We ran r2SCAN+rVV10 on the ligand transfer F* + SiCl2(CH3)2 → Cl* + SiFCl(CH3)2, which hands Cl to a top Ga atom (originally bonded to 5 F) on fivefold site on the (01-12) surface of GaF3 (2.01 nm² surface cell) (remark: this method missed its lab check on barriers) and found that its forward activation barrier starting from the adsorbed reactant is 0.45 eV, its ETS − E_separated reactants is -0.66 eV and its reverse reaction barrier with the products still adsorbed is 1.00 eV.